BaWF6 in #225, +2% [001] uniaxial strain by DFT (PBEsol) (remark: without LO-TO splitting) => highest Γ-point phonon frequency 618 cm⁻¹
KSbO2 in C2/c by HSE06 hybrid DFT => ρ 4.105 g cm⁻³, avg. NN distance r_NN 2.146 Å, lattice constant a 7.909 Å, c lattice constant 5.583 Å, lattice angle β of the conventional cell 125.1 degrees, mean K-site bond distance (CN = 6) 2.900 Å
TaPO5 in #129 by HSE06 hybrid DFT => calculated band-gap energy 5.62 eV
NaBaNb2O6 in #123 by DFT-LDA => average volume per atom 13.0 Å³/atom
indium monoselenide in #12, -4.5% [001] uniaxial strain by HSE06+D3 => calculated lowest direct bandgap 1.996 eV, energy relative to the unstrained structure 1.231 meV per atom, uniaxial normal stress (compression negative) -0.366 GPa; vs expt.: unstrained InSe (rhombohedral, R3m): smallest direct gap = 1.35 eV
Nb2S in #129, +2% [110] uniaxial strain by GFN1-xTB (tight binding) (remark: doubtful: it relaxed to a cell whose proportions differ from the given one's by over 8%; without LO-TO splitting) => highest Γ-point phonon frequency 246 cm⁻¹
Cs2SnBrI3 in #71 by r²SCAN+D3(BJ)-ATM (remark: doubtful) => total (electronic + ionic) dielectric constant 21.4
Y2GaCu3O6 in #12 by MACE-MPA-0 (machine-learned potential) (remark: doubtful: the cell and its end members may not have kept one structure) => excess enthalpy over a mechanical mixture of R-3m YCuO2 and R-3m GaCuO2 61.88 meV per atom
ZnBr3 in #5 by DFT (PBEsol) => hole conductivity effective mass (directional harmonic mean) 1.891 m₀, arithmetic mean of the Voigt and Reuss shear moduli 3.99 GPa, E_Hill 9.51 GPa, Hill-averaged Poisson ratio 0.192, polycrystalline P-wave velocity 1.643 km/s
ordered InP0.75Sb0.25 in #156 by DFT (PBEsol) => softest optical mode frequency at q = 0 (negative if unstable) 29.94 cm⁻¹
NaBa4B3N6 in #229 by DD-RSH-CAM => calculated band-gap energy 3.95 eV
RbAsS2 in #9 by r2SCAN meta-GGA (remark: doubtful) => hole conductivity effective mass (directional harmonic mean) 2.127 m₀
Sc6CuAuIn4 in #139, (001) biaxial strain, ε_∥ = +3%, ε_⊥ = 0 by r2SCAN meta-GGA => softest optical mode frequency at q = 0 (negative if unstable) -45.67 cm⁻¹
Ag2Ga2S3Te in #156, using the In2Ga2S3Te cell parameters by HSE06+D3(BJ) => N(E) within ~0.2 eV of E_F 0.321 states/eV per atom
Ba2Sc2O5 in #123, at 9 GPa by HSE06 hybrid DFT => softest optical mode frequency at q = 0 (negative if unstable) 96.09 cm⁻¹
MoNb2AlC2 in #156 by HSE06 hybrid DFT => N(E) within ~0.4 eV of E_F 0.348 states/eV per atom